DFT results

[PBEsol] PbSnSTe (Cm, No. 8): total-energy difference E − E(ordered R3m) = 0.686 meV/atom
[PBEsol] Ag₂H₆SeSO₁₀ (P1, No. 1): frequency of the lowest Γ-point optical mode (negative values denote imaginary frequencies) = 41.25 1/cm, ε_∞ (isotropic average) = 2.947, mean long-wavelength refractive index = 1.717
[r2SCAN] titanium tungsten silicide TiW₃Si₈ (Immm, No. 71) (remark: doubtful: the average over energy may be far from the value at the Fermi level itself, and can even change the other way): near-Fermi-level density of states (DOS, window half-width ≈ 0.4 eV) = 0.237 states/eV per atom
[PBE] Mg₂ZrGeO₆ (R3, No. 146): average volume per atom = 10.9 Å³/atom
[LDA] CsRbCuInCl₆ (F4̄3m, No. 216): formation energy = -1.78 eV per atom
[MACE-MPA-0+D3(BJ) (machine-learned potential)] WMoSe₂Te₂ (P6̄m2, No. 187), +2.4% biaxial strain parallel to (0001): total energy per atom referenced to zero strain = 13.91 meV/atom, mean in-plane stress σ_∥ (positive = tensile) = 4.108 GPa
[PBE+D3(BJ)] BCT-zinc oxide: computed minimum direct band gap = 0.775 eV [observed: ZnO (P63mc): band gap 3.4 eV (0 K)]
[PBE+U] europium ruthenium phosphide EuRu₄P₂ (P4₂/mnm, No. 136): average volume per atom = 15.5 Å³/atom
[PBE] monoclinic GaAlO₃, uniaxial strain ε = +1.5% along [010]: hole effective mass m_h* harmonically averaged over directions = 4.726 m₀, total energy per atom referenced to zero strain = 1.908 meV/atom, tension-positive uniaxial stress = 4.066 GPa
[PBEsol] c-hafnia: unit-cell edge length a = 5.044 Å, calculated density = 10.90 g cm⁻³, mean nearest-neighbour (NN) spacing = 2.184 Å [observed: a = 5.11 Å (cubic), density 10.3 g/cm³ (fluorite, high-temperature phase)]
[PBEsol] intermetallic W₃Tc (Pm3̄n, No. 223): average volume per atom = 15.4 Å³/atom
[r2SCAN] V2S5 (I4/mmm): near-Fermi-level density of states (DOS, window half-width ≈ 0.2 eV) = 0.626 states/eV per atom